Relaxed structures from a DFT study of these cases:
- a Ge dangling bond (backed by two Ge and one O) with Al in place of the Ge near the interface of GeO2 on Ge(001)
- a Ge dangling bond (backed by two Ge and one O) near the interface of GeO2 on Ge(001)

They can include metastable forms and reference structures, such as a clean host or a free molecule. Learned potentials proposed many of the starting structures, and made any amorphous part.

A periodic cell (AlGe123H5O63), relaxed in HSE06:
192
Lattice="11.3532 0 0 0 11.3532 0 0.4811 -0.3806 28.5721" pbc="T T T"
O 8.129 2.034 0.009
H 4.337 9.334 0.083
O 4.983 4.919 0.162
O 5.814 0.527 0.59
O 8.58 8.281 0.824
O 3.159 2.872 0.861
H 11.141 5.456 1
Ge 7.193 1.363 1.35
Ge 2.028 7.454 1.303
Ge 9.767 9.513 1.348
Ge 1.978 1.691 1.475
Ge 4.274 4.074 1.544
Ge 3.856 9.207 1.513
Ge 10.184 4.399 1.556
Ge 7.452 7.162 1.675
Ge 0.197 8.431 2.677
Ge 3.051 11.219 2.74
Ge 8.607 11.225 2.694
Ge 0.185 2.796 2.785
Ge 5.909 2.817 2.844
Ge 2.941 5.675 2.785
Ge 5.734 8.399 2.882
Ge 8.742 5.644 3.044
Ge 10.073 1.313 4.118
Ge 4.486 1.301 4.188
Ge 1.546 4.247 4.232
Ge 1.52 9.918 4.172
Ge 7.183 9.903 4.207
Ge 7.258 4.208 4.325
Ge 4.395 6.956 4.303
Ge 10.215 7.095 4.289
Ge 0.117 -0.05 5.614
Ge 8.711 2.745 5.625
Ge 3.024 2.776 5.56
Ge 2.963 8.475 5.604
Ge 8.681 8.508 5.595
Ge 5.854 -0.042 5.691
Ge 0.196 5.644 5.717
Ge 5.818 5.59 5.727
Ge 1.575 1.386 6.991
Ge 7.274 7.077 7.026
Ge 4.397 9.878 7.043
Ge 7.286 1.373 7.085
Ge 4.399 4.157 7.089
Ge 10.096 4.203 7.06
Ge 1.605 7.071 7.103
Ge 10.067 9.904 7.069
Ge 2.982 -0.029 8.429
Ge 8.666 5.652 8.445
Ge 8.683 -0.033 8.514
Ge 0.188 2.797 8.451
Ge 5.854 2.781 8.496
Ge 3.008 5.621 8.496
Ge 0.151 8.489 8.482
Ge 5.848 8.476 8.451
Ge 4.402 1.362 9.876
Ge 10.126 1.405 9.891
Ge 1.582 4.199 9.912
Ge 7.256 4.257 9.881
Ge 4.445 7.054 9.879
Ge 10.081 7.055 9.886
Ge 1.577 9.931 9.88
Ge 7.243 9.893 9.904
Ge 5.796 -0.05 11.303
Ge 11.542 0.005 11.321
Ge 3.017 2.777 11.329
Ge 8.724 2.874 11.266
Ge 5.817 5.631 11.322
Ge 11.495 5.629 11.293
Ge 3.024 8.504 11.257
Ge 8.681 8.489 11.317
Ge 7.242 1.461 12.582
Ge 1.605 7.065 12.627
Ge 7.238 7.059 12.704
Ge 10.128 9.933 12.714
Ge 1.603 1.389 12.8
Ge 4.397 4.215 12.77
Ge 10.126 4.228 12.781
Ge 4.376 9.905 12.762
Ge 8.666 0.109 13.984
Ge 5.872 2.771 14.124
Ge 2.897 5.634 14.124
Ge 8.674 5.691 14.123
Ge 0.251 8.479 14.067
Ge 5.821 8.48 14.123
Ge 0.278 2.883 14.236
Ge 2.97 -0.07 14.271
Ge 7.239 10.041 15.357
Ge 10.136 1.396 15.496
Ge 7.302 4.21 15.527
Ge 4.335 7.048 15.493
Ge 10.154 7.122 15.455
Ge 4.466 1.362 15.601
Ge 1.56 9.784 15.733
Ge 1.496 4.442 15.791
Ge 9.139 9.067 16.436
Ge 3.302 3.142 16.84
Ge 5.638 5.461 16.773
Ge 10.907 10.809 16.779
Ge 5.873 -0.132 16.949
Ge 8.986 3.048 16.878
Al 11.032 5.676 17.225
Ge 2.981 8.263 17.169
O 4.536 4.266 17.477
O 9.991 4.357 17.471
H 6.746 0.676 17.912
O 6.364 6.448 18.053
O 8.55 8.638 18.079
O 2.121 6.946 18.223
O 2.709 2.347 18.318
O 8.489 2.227 18.375
Ge 4.641 9.659 18.404
O 10.876 -0.099 18.536
O 10.802 6.845 18.84
O 1.216 9.173 19.266
O 3.824 10.928 19.329
Ge 9.331 7.895 19.406
Ge 1.056 7.463 19.514
O 6.708 3.951 19.568
Ge 6.373 7.153 19.633
O 5.652 8.737 19.561
Ge 2.606 2.934 19.941
Ge 8.198 3.063 19.865
Ge 11.323 10.251 19.871
O 1.046 3.715 20.107
O 8.047 7.104 20.238
O 9.556 4.069 20.313
O 3.776 4.175 20.272
O 10.125 9.068 20.417
Ge 5.437 4.433 20.682
O 5.553 6.166 20.83
Ge 3.88 0.219 20.932
O 2.777 1.573 21.018
O 0.665 -0.237 21.171
O 7.932 1.937 21.161
Ge 11.018 3.673 21.172
O 1.126 7.084 21.198
O 5.49 0.767 21.313
O 10.806 2.175 21.982
O 3.483 10.256 21.987
Ge 6.471 1.958 22.11
O 5.794 3.571 22.159
O 11.166 4.881 22.391
Ge 11.466 0.681 22.541
O 5.67 8.411 22.578
Ge 0.436 6.452 22.708
O 10.168 -0.236 23.202
Ge 4.447 9.513 23.225
O 10.419 7.315 23.414
O 3.332 2.861 23.626
O 7.673 6.374 23.648
O 1.369 0.868 23.721
O 6.899 1.59 23.741
O 1.75 6.279 23.828
Ge 6.106 7.162 23.751
H 3.849 3.566 24.024
O 4.665 6.142 23.951
O 3.258 8.634 24.148
O 5.075 10.825 24.18
Ge 9.214 6.642 24.534
Ge 2.064 2.197 24.611
Ge 3.198 6.945 24.554
O 7.951 10.431 24.593
Ge 6.586 0.156 24.666
Ge 9.589 -0.308 24.848
O 0.835 3.406 24.849
O 9.982 5.201 25.15
O 6.047 8.214 25.151
H 9.643 1.011 25.594
O 10.457 9.759 25.625
O 8.739 7.628 25.908
Ge 11.199 4.263 25.988
O 2.774 1.547 26.061
O 6.455 0.696 26.318
O 3.071 6.688 26.272
Ge 7.125 8.015 26.489
O 1.689 10.227 26.5
O 10.352 2.999 26.851
Ge 11.54 9.456 26.929
O 0.481 7.744 26.956
Ge 2.667 0.168 27.108
O 0.873 5.089 27.142
O 6.455 6.612 27.26
Ge 1.737 6.608 27.43
O 6.923 9.458 27.448
O 4.22 10.792 27.438
Ge 5.958 10.936 27.556
O 8.089 4.333 27.728
Ge 9.339 3.225 28.269
O 1.817 0.659 28.547
Ge 6.95 5.447 28.466
O 10.843 9.935 28.457

A periodic cell (AlGe123H5O63, charge -1, net moment 1 μB), relaxed in HSE06:
192
Lattice="11.3532 0 0 0 11.3532 0 0.4811 -0.3806 28.5721" pbc="T T T"
O 8.159 2.012 0.005
H 4.357 9.318 0.08
O 5.006 4.91 0.166
O 5.842 0.495 0.561
O 8.609 8.266 0.827
O 3.184 2.854 0.862
H 11.17 5.429 1.002
Ge 7.21 1.335 1.334
Ge 2.034 7.433 1.293
Ge 9.791 9.497 1.366
Ge 2.002 1.669 1.47
Ge 4.296 4.059 1.545
Ge 3.872 9.182 1.509
Ge 10.207 4.374 1.552
Ge 7.477 7.145 1.668
Ge 0.218 8.407 2.69
Ge 3.072 11.195 2.74
Ge 8.62 11.205 2.699
Ge 0.207 2.77 2.784
Ge 5.93 2.791 2.837
Ge 2.956 5.657 2.781
Ge 5.754 8.376 2.879
Ge 8.763 5.621 3.039
Ge 10.093 1.288 4.121
Ge 4.508 1.278 4.189
Ge 1.57 4.221 4.231
Ge 1.543 9.895 4.178
Ge 7.202 9.877 4.212
Ge 7.281 4.182 4.322
Ge 4.416 6.933 4.302
Ge 10.235 7.066 4.297
Ge 0.137 -0.074 5.621
Ge 8.733 2.721 5.628
Ge 3.047 2.751 5.565
Ge 2.987 8.45 5.61
Ge 8.7 8.482 5.604
Ge 5.875 -0.067 5.696
Ge 0.22 5.614 5.722
Ge 5.839 5.564 5.728
Ge 1.596 1.361 6.999
Ge 7.293 7.048 7.037
Ge 7.31 1.347 7.092
Ge 4.423 4.132 7.097
Ge 10.121 4.171 7.066
Ge 1.631 7.042 7.107
Ge 4.42 9.854 7.051
Ge 10.09 9.877 7.079
Ge 3.004 -0.057 8.438
Ge 8.707 -0.058 8.527
Ge 0.211 2.768 8.465
Ge 5.878 2.754 8.505
Ge 3.033 5.596 8.51
Ge 8.693 5.619 8.45
Ge 0.176 8.456 8.489
Ge 5.867 8.452 8.464
Ge 4.421 1.339 9.886
Ge 10.157 1.371 9.911
Ge 1.602 4.176 9.927
Ge 7.29 4.222 9.891
Ge 4.469 7.029 9.899
Ge 10.107 7.019 9.894
Ge 1.607 9.893 9.888
Ge 7.264 9.869 9.918
Ge 5.815 -0.068 11.317
Ge 0.218 -0.047 11.334
Ge 3.036 2.754 11.342
Ge 8.757 2.844 11.289
Ge 5.862 5.608 11.328
Ge 11.518 5.601 11.32
Ge 3.043 8.472 11.287
Ge 8.702 8.45 11.316
Ge 7.268 1.434 12.602
Ge 1.611 7.047 12.67
Ge 7.283 7.025 12.73
Ge 10.15 9.874 12.719
Ge 1.628 1.346 12.804
Ge 4.432 4.204 12.762
Ge 10.145 4.206 12.817
Ge 4.407 9.879 12.782
Ge 8.678 0.031 13.972
Ge 5.908 2.783 14.127
Ge 2.953 5.621 14.13
Ge 11.579 8.425 14.131
Ge 5.861 8.451 14.136
Ge 0.286 2.815 14.241
Ge 8.725 5.692 14.188
Ge 2.996 -0.098 14.289
Ge 7.323 9.951 15.396
Ge 10.12 1.312 15.477
Ge 4.364 7.062 15.52
Ge 4.547 1.327 15.579
Ge 7.306 4.227 15.567
Ge 10.23 7.025 15.611
Ge 1.586 4.343 15.733
Ge 1.543 9.784 15.744
Ge 9.166 8.969 16.607
Ge 3.381 3.086 16.814
Ge 10.905 10.786 16.828
Ge 6.004 -0.098 16.936
Ge 8.955 2.948 16.85
Ge 5.652 5.499 16.854
Ge 3.077 8.393 17.156
Al 11.208 5.418 17.264
O 10.093 4.144 17.368
O 4.557 4.253 17.479
H 6.907 0.766 17.811
O 6.302 6.486 18.175
O 8.428 8.649 18.196
O 2.773 2.272 18.272
Ge 4.642 9.815 18.349
O 8.418 2.219 18.385
O 10.966 0.052 18.513
O 2.603 7.256 18.495
O 11.433 6.197 18.791
O 0.673 9.015 19.098
O 3.716 10.993 19.293
Ge 1.141 7.368 19.464
O 6.658 3.986 19.575
O 5.4 8.812 19.599
Ge 6.165 7.26 19.733
Ge 9.107 8.146 19.747
Ge 2.569 2.87 19.879
Ge 8.141 3.081 19.861
Ge 11.149 10.321 19.869
O 0.965 3.539 19.959
O 3.689 4.152 20.227
O 9.501 4.072 20.324
O 7.691 7.497 20.549
O 9.662 9.666 20.511
Ge 5.343 4.441 20.653
Ge 3.833 0.212 20.917
O 5.366 6.166 20.858
O 2.762 1.584 21.041
O 0.713 -0.256 21.116
Ge 11.006 3.648 21.093
O 7.873 1.957 21.16
O 1.151 7.274 21.227
O 5.454 0.737 21.305
O 10.807 2.172 21.975
O 3.451 10.248 21.977
Ge 6.402 1.966 22.088
O 5.704 3.567 22.126
O 11.314 4.863 22.276
Ge 11.518 0.676 22.484
Ge 0.46 6.473 22.626
O 5.625 8.391 22.56
O 10.263 -0.269 23.201
Ge 4.42 9.507 23.206
O 10.381 7.257 23.332
O 3.379 2.867 23.644
O 7.633 6.321 23.63
O 1.414 0.879 23.679
O 6.831 1.616 23.726
Ge 6.078 7.136 23.716
O 1.697 6.306 23.848
H 3.855 3.611 24.023
O 4.631 6.13 23.952
O 3.248 8.641 24.163
O 5.071 10.8 24.174
Ge 9.198 6.598 24.47
Ge 3.165 6.947 24.541
O 7.966 10.464 24.525
Ge 6.58 0.158 24.627
Ge 2.089 2.199 24.588
Ge 9.602 -0.277 24.807
O 0.864 3.408 24.843
O 9.962 5.156 25.099
O 6.055 8.19 25.12
H 9.632 1.06 25.522
O 10.394 9.805 25.693
O 8.75 7.595 25.851
O 2.783 1.541 26.049
Ge 11.195 4.257 25.954
O 6.467 0.672 26.294
O 3.053 6.687 26.266
Ge 7.142 7.986 26.445
O 1.68 10.236 26.482
O 10.367 2.987 26.832
Ge 11.532 9.477 26.937
O 0.469 7.764 26.959
Ge 2.682 0.16 27.089
O 0.831 5.106 27.128
O 6.482 6.59 27.242
Ge 1.716 6.612 27.413
O 6.935 9.426 27.414
O 4.231 10.773 27.425
Ge 5.975 10.907 27.525
O 8.108 4.308 27.73
Ge 9.367 3.204 28.259
O 1.845 0.645 28.539
Ge 6.974 5.434 28.455
O 10.888 9.938 28.497

A periodic cell (AlGe123H5O63, charge -2), relaxed in HSE06:
192
Lattice="11.3532 0 0 0 11.3532 0 0.4811 -0.3806 28.5721" pbc="T T T"
O 8.124 2.046 0.007
O 10.565 10.342 0.047
H 4.324 9.361 0.069
O 5.034 4.904 0.186
O 5.807 0.553 0.512
O 8.64 8.316 0.829
O 3.188 2.898 0.863
H 11.153 5.465 0.981
Ge 7.174 1.359 1.326
Ge 2.018 7.483 1.311
Ge 9.813 9.533 1.426
Ge 2.001 1.713 1.454
Ge 3.867 9.227 1.505
Ge 4.298 4.09 1.569
Ge 10.206 4.419 1.571
Ge 7.499 7.2 1.669
Ge 0.226 8.443 2.741
Ge 3.073 11.243 2.728
Ge 8.613 11.254 2.699
Ge 0.221 2.816 2.783
Ge 2.964 5.706 2.782
Ge 5.932 2.823 2.851
Ge 5.766 8.431 2.863
Ge 8.777 5.679 3.052
Ge 10.105 1.338 4.112
Ge 4.513 1.313 4.194
Ge 1.588 4.265 4.23
Ge 7.213 9.922 4.214
Ge 1.564 9.951 4.184
Ge 7.297 4.227 4.317
Ge 4.438 6.984 4.289
Ge 10.251 7.102 4.33
Ge 0.159 -0.013 5.616
Ge 3.07 2.805 5.565
Ge 8.764 2.779 5.618
Ge 3.022 8.512 5.596
Ge 8.722 8.539 5.61
Ge 5.896 -0.018 5.697
Ge 5.866 5.622 5.718
Ge 0.255 5.656 5.733
Ge 1.622 1.418 6.996
Ge 7.321 7.104 7.035
Ge 7.345 1.404 7.073
Ge 4.455 4.191 7.086
Ge 10.154 4.22 7.067
Ge 1.676 7.105 7.09
Ge 4.448 9.903 7.051
Ge 10.123 9.938 7.073
Ge 3.042 0.007 8.428
Ge 8.741 5.685 8.44
Ge 8.747 0.012 8.512
Ge 0.25 2.829 8.466
Ge 5.926 2.82 8.482
Ge 3.084 5.673 8.496
Ge 0.226 8.519 8.467
Ge 5.903 8.512 8.464
Ge 4.477 1.405 9.86
Ge 10.196 1.433 9.908
Ge 1.653 4.258 9.899
Ge 7.342 4.285 9.87
Ge 4.522 7.089 9.909
Ge 10.168 7.089 9.873
Ge 7.309 9.94 9.897
Ge 1.65 9.952 9.874
Ge 0.265 0.014 11.316
Ge 5.875 0.009 11.299
Ge 3.11 2.849 11.293
Ge 8.804 2.922 11.28
Ge 0.23 5.678 11.3
Ge 5.943 5.669 11.324
Ge 3.097 8.55 11.28
Ge 8.762 8.529 11.279
Ge 7.318 1.518 12.602
Ge 1.708 1.435 12.718
Ge 4.516 4.259 12.749
Ge 1.671 7.118 12.66
Ge 7.38 7.101 12.706
Ge 10.185 9.945 12.706
Ge 10.205 4.29 12.794
Ge 4.481 9.96 12.763
Ge 8.734 0.129 13.973
Ge 3.092 5.727 14.091
Ge 0.284 8.52 14.103
Ge 5.948 8.511 14.094
Ge 3.067 0.034 14.214
Ge 5.975 2.847 14.165
Ge 0.367 2.877 14.155
Ge 8.825 5.793 14.196
Ge 7.366 10.038 15.373
Ge 10.22 1.415 15.452
Ge 4.404 7.243 15.517
Ge 4.616 1.361 15.62
Ge 7.384 4.34 15.572
Ge 1.695 4.39 15.595
Ge 1.698 9.872 15.61
Ge 10.349 7.104 15.654
Ge 9.246 9.081 16.555
Ge 11.065 10.846 16.722
Ge 9.093 3.087 16.823
Ge 3.424 3.159 16.797
Ge 5.686 5.62 16.823
Ge 5.916 11.124 16.997
Ge 2.685 8.144 17.073
Al 11.454 5.44 17.213
O 10.228 4.261 17.417
O 4.586 4.358 17.437
H 6.772 0.604 17.957
O 8.415 8.855 18.127
O 2.677 2.434 18.248
O 6.379 6.467 18.238
Ge 4.302 9.634 18.188
O 8.538 2.242 18.296
O 11.232 0.016 18.443
O 0.868 6.054 18.647
O 3.572 10.947 19.179
O 0.763 8.867 19.297
O 6.686 3.895 19.511
O 4.997 8.649 19.529
Ge 6.051 7.299 19.737
Ge 8.894 8.451 19.738
Ge 8.175 3.002 19.803
O 9.972 7.087 19.848
Ge 0.358 7.226 19.778
Ge 11.277 10.32 19.821
Ge 2.581 2.913 19.904
O 0.976 3.5 20.221
O 3.725 4.194 20.195
O 9.507 3.961 20.398
O 9.698 9.847 20.428
O 7.468 7.932 20.545
Ge 5.398 4.385 20.603
Ge 3.81 0.127 20.797
O 5.522 6.091 20.915
O 2.883 1.591 21
O 7.862 1.798 21.02
O 0.772 -0.234 21.107
O 5.465 0.547 21.208
Ge 10.951 3.528 21.265
O 0.994 7.079 21.409
O 3.391 10.21 21.914
Ge 6.394 1.814 21.952
O 5.711 3.419 22.03
O 10.697 2.03 22.107
Ge 11.551 0.58 22.53
O 11.122 4.732 22.498
O 5.523 8.314 22.565
Ge 11.668 6.338 22.82
Ge 4.321 9.46 23.158
O 10.452 10.843 23.31
O 10.274 7.204 23.48
O 6.817 1.493 23.602
O 3.309 3.013 23.616
O 1.486 0.902 23.656
O 7.525 6.25 23.705
Ge 5.977 7.085 23.741
H 3.794 3.741 24.016
O 4.528 6.085 23.995
O 1.582 6.215 24.023
O 3.131 8.598 24.107
O 5.012 10.724 24.146
O 7.944 10.392 24.438
Ge 6.542 0.072 24.547
Ge 2.088 2.247 24.574
Ge 9.075 6.53 24.567
Ge 3.076 6.928 24.584
Ge 9.556 -0.315 24.79
O 0.8 3.372 24.887
O 5.966 8.161 25.132
O 9.858 5.1 25.204
H 9.52 1.107 25.316
O 8.655 7.57 25.915
O 2.833 1.596 26.015
Ge 11.164 4.25 26.001
O 10.188 9.912 25.957
O 6.454 0.632 26.205
O 3.036 6.753 26.324
O 1.595 10.356 26.419
Ge 7.044 7.984 26.468
O 10.385 2.973 26.907
O 0.459 7.833 26.931
Ge 11.51 9.546 26.989
Ge 2.659 0.222 27.054
O 0.8 5.154 27.134
O 6.395 6.603 27.293
Ge 1.673 6.665 27.44
O 6.866 9.437 27.414
O 4.191 10.8 27.391
Ge 5.936 10.936 27.486
O 8.123 4.358 27.74
Ge 9.352 3.231 28.298
O 1.842 0.724 28.508
Ge 6.976 5.462 28.482

A periodic cell (AlGe123H5O63, charge -1, net moment 1 μB), relaxed in HSE06:
192
Lattice="11.3532 0 0 0 11.3532 0 0.4811 -0.3806 28.5721" pbc="T T T"
O 8.123 2.042 0.005
O 10.568 10.338 0.046
H 4.325 9.352 0.066
O 5.031 4.901 0.184
O 5.801 0.552 0.521
O 8.638 8.314 0.828
O 3.185 2.895 0.865
H 11.16 5.454 0.98
Ge 7.173 1.358 1.323
Ge 2.015 7.479 1.308
Ge 1.997 1.709 1.45
Ge 9.813 9.529 1.42
Ge 3.864 9.221 1.502
Ge 4.296 4.087 1.564
Ge 10.204 4.412 1.563
Ge 7.497 7.194 1.661
Ge 0.225 8.44 2.736
Ge 3.072 11.239 2.721
Ge 8.612 11.251 2.693
Ge 0.217 2.812 2.778
Ge 5.931 2.822 2.848
Ge 2.962 5.703 2.778
Ge 5.766 8.426 2.857
Ge 8.776 5.675 3.044
Ge 10.102 1.335 4.106
Ge 4.51 1.311 4.185
Ge 1.585 4.263 4.222
Ge 1.562 9.949 4.178
Ge 7.21 9.918 4.205
Ge 7.296 4.226 4.311
Ge 4.436 6.982 4.283
Ge 10.249 7.098 4.321
Ge 0.157 -0.015 5.608
Ge 3.067 2.802 5.555
Ge 8.76 2.776 5.611
Ge 3.019 8.509 5.588
Ge 8.719 8.535 5.599
Ge 5.893 -0.021 5.687
Ge 5.864 5.62 5.711
Ge 0.253 5.654 5.725
Ge 1.62 1.417 6.986
Ge 7.32 7.101 7.026
Ge 4.446 9.901 7.04
Ge 7.34 1.4 7.064
Ge 4.451 4.189 7.074
Ge 10.152 4.217 7.056
Ge 1.673 7.102 7.082
Ge 10.119 9.934 7.06
Ge 3.041 0.006 8.418
Ge 8.738 5.681 8.431
Ge 8.744 0.006 8.501
Ge 0.247 2.827 8.455
Ge 5.919 2.817 8.472
Ge 3.082 5.67 8.486
Ge 0.222 8.518 8.458
Ge 5.902 8.511 8.453
Ge 4.474 1.403 9.851
Ge 10.19 1.43 9.892
Ge 1.65 4.256 9.886
Ge 7.334 4.281 9.857
Ge 4.521 7.089 9.894
Ge 10.164 7.086 9.86
Ge 7.305 9.939 9.887
Ge 1.647 9.954 9.86
Ge 0.262 0.017 11.305
Ge 5.871 0.007 11.296
Ge 3.104 2.849 11.288
Ge 8.789 2.907 11.267
Ge 0.226 5.676 11.291
Ge 5.943 5.673 11.315
Ge 8.762 8.527 11.273
Ge 3.096 8.551 11.264
Ge 7.314 1.506 12.604
Ge 1.672 7.121 12.638
Ge 1.709 1.43 12.71
Ge 4.52 4.255 12.734
Ge 7.374 7.107 12.698
Ge 10.185 9.946 12.69
Ge 10.19 4.28 12.766
Ge 4.476 9.957 12.75
Ge 8.738 0.116 13.983
Ge 0.343 2.869 14.148
Ge 3.1 5.742 14.081
Ge 0.298 8.529 14.091
Ge 5.938 8.508 14.1
Ge 3.058 0.029 14.217
Ge 5.974 2.854 14.168
Ge 8.81 5.769 14.188
Ge 7.352 10.034 15.37
Ge 10.216 1.406 15.462
Ge 1.68 4.398 15.543
Ge 4.396 7.252 15.525
Ge 4.614 1.359 15.599
Ge 7.374 4.339 15.584
Ge 10.339 7.103 15.595
Ge 1.704 9.866 15.619
Ge 9.259 9.087 16.581
Ge 11.083 10.851 16.743
Ge 9.081 3.077 16.834
Ge 3.409 3.175 16.828
Ge 5.684 5.635 16.838
Ge 5.913 -0.224 17.02
Ge 2.684 8.146 17.096
Al 11.448 5.444 17.243
O 10.233 4.261 17.38
O 4.57 4.374 17.432
H 6.782 0.629 17.952
O 8.425 8.83 18.132
O 6.37 6.481 18.248
Ge 4.295 9.64 18.217
O 8.54 2.247 18.31
O 2.66 2.448 18.26
O 11.246 0.019 18.457
O 0.872 6.071 18.649
O 3.574 10.963 19.189
O 0.766 8.869 19.304
O 6.694 3.907 19.519
O 5 8.657 19.546
Ge 8.178 3.01 19.822
O 9.979 7.083 19.848
Ge 0.365 7.231 19.802
Ge 6.049 7.304 19.759
Ge 8.901 8.447 19.755
Ge 11.286 10.323 19.84
Ge 2.58 2.921 19.928
O 0.982 3.527 20.228
O 3.74 4.191 20.184
O 9.522 3.966 20.386
O 9.7 9.851 20.426
Ge 5.406 4.386 20.619
O 7.472 7.933 20.554
Ge 3.811 0.134 20.816
O 5.519 6.094 20.925
O 2.874 1.592 21.011
O 7.867 1.806 21.035
O 0.779 -0.235 21.122
O 5.468 0.568 21.197
Ge 10.955 3.536 21.277
O 1.002 7.077 21.424
O 3.4 10.206 21.916
Ge 6.399 1.817 21.969
O 5.719 3.424 22.043
O 10.702 2.03 22.097
Ge 11.554 0.584 22.545
O 11.116 4.74 22.506
O 5.528 8.313 22.569
Ge 11.672 6.34 22.842
Ge 4.326 9.457 23.168
O 10.449 10.851 23.314
O 10.28 7.213 23.49
O 6.819 1.493 23.615
O 3.314 3.018 23.621
O 1.495 0.906 23.659
O 7.535 6.258 23.709
Ge 5.986 7.09 23.752
H 3.816 3.728 24.031
O 4.539 6.087 24.005
O 1.591 6.211 24.034
O 3.134 8.595 24.111
O 5.013 10.732 24.141
O 7.945 10.391 24.444
Ge 6.543 0.069 24.558
Ge 2.096 2.25 24.581
Ge 9.081 6.536 24.579
Ge 3.086 6.926 24.594
Ge 9.556 -0.315 24.799
O 0.802 3.371 24.887
O 5.973 8.173 25.136
O 9.87 5.106 25.206
H 9.52 1.106 25.327
O 8.658 7.571 25.928
O 2.841 1.596 26.019
Ge 11.17 4.249 26.004
O 10.19 9.905 25.957
O 6.451 0.63 26.214
O 3.044 6.753 26.334
O 1.595 10.355 26.415
Ge 7.046 7.988 26.476
O 10.386 2.971 26.904
O 0.462 7.829 26.931
Ge 11.514 9.542 26.988
Ge 2.659 0.219 27.054
O 0.808 5.148 27.139
O 6.39 6.603 27.291
Ge 1.675 6.662 27.44
O 6.865 9.436 27.428
O 4.189 10.794 27.4
Ge 5.932 10.934 27.495
O 8.119 4.354 27.733
Ge 9.349 3.227 28.29
O 1.838 0.721 28.506
Ge 6.972 5.458 28.473
